DFT results

With LAK on r2SCAN geometries, we obtain for a Zn atom (bonded to 4 O; 3.27 Å from the defect) at an O vacancy holding one H (charge -1; as H on metal; the missing O was bonded to 1 In and 2 Zn; nearest metals Zn at 1.2 Å, In at 1.9 Å, Zn at 2.1 Å, Ga at 3.1 Å and Zn at 3.7 Å) in amorphous InGaZnO4 of low density (5.53 g/cm³) (remark: such values missed their lab check; a learned potential made the glass; metals trap two of the electrons, and in HSE06 such forms are almost never as stable as charge +1; includes a lasting rearrangement of the glass) a QCC C_Q for Zn-67 of 32.6 MHz.